Mg2Pt3As [R-3m] was studied in DFT-PBEsol, where its wavenumber of the lowest-lying optical phonon at the Brillouin zone centre (negative if imaginary) equals -48.52 1/cm.